DFT results

monoclinic K2LuAlO4 (P2/m, No. 10) by r²SCAN -> harmonic mean of the directional hole effective masses 1.425 m_0